r²SCAN run on CsK2Mg3H9 (R-3m, #166) finished: average partial charge on cesium by Bader partitioning = 0.73 e, average partial charge on potassium by Bader partitioning = 0.83 e, average partial charge on magnesium by Bader partitioning = 1.65 e, average partial charge on hydrogen by Bader partitioning = -0.82 e
r²SCAN run on AgVF6 (R-3m, #166) finished: average partial charge on silver by Bader partitioning = 0.93 e, average partial charge on vanadium by Bader partitioning = 2.62 e, average partial charge on fluorine by Bader partitioning = -0.59 e
r²SCAN run on β-Eu2SiO4 finished: average partial charge on europium by Bader partitioning = 1.59 e, average partial charge on silicon by Bader partitioning = 3.28 e, average partial charge on oxygen by Bader partitioning = -1.62 e
r²SCAN+rVV10 run on K2TiI4Cl2 (C2/m, #12) finished: average partial charge on potassium by Bader partitioning = 0.86 e, average partial charge on titanium by Bader partitioning = 1.88 e, average partial charge on iodine by Bader partitioning = -0.57 e, average partial charge on chlorine by Bader partitioning = -0.66 e
r²SCAN+rVV10 run on Sb2SiTe4 (R-3m, #166) finished: average partial charge on antimony by Bader partitioning = 0.57 e, average partial charge on silicon by Bader partitioning = 0.44 e, average partial charge on tellurium by Bader partitioning = -0.40 e
r²SCAN run on Na2Cu2NpSe4 (C2/m) finished: average partial charge on sodium by Bader partitioning = 0.87 e, average partial charge on copper by Bader partitioning = 0.34 e, average partial charge on neptunium by Bader partitioning = 1.84 e, average partial charge on selenium by Bader partitioning = -1.06 e
r²SCAN run on Mg2AgAl (Cmcm, #63) finished: average partial charge on magnesium by Bader partitioning = 1.50 e, average partial charge on silver by Bader partitioning = -2.59 e, average partial charge on aluminum by Bader partitioning = -0.42 e
r²SCAN run on BaCaCuS3 (C2/m, #12) finished: average partial charge on barium by Bader partitioning = 1.50 e, average partial charge on calcium by Bader partitioning = 1.50 e, average partial charge on copper by Bader partitioning = 0.57 e, average partial charge on sulfur by Bader partitioning = -1.19 e